DFT results

compound  case  theory  remark  formation energy relative to 0.75 perovskite CaTiO₃ + 0.25 perovskite LaScO₃ [meV per formula unit]
perovskite CaTiO3 with 2 La for Ca and 2 Sc for Ti in 8 formula units  one quasi-random cell, stress-free  r2SCAN+rVV10  not checked against measurements; the perovskite cell's tilts and polarity may come from its cation order  70.5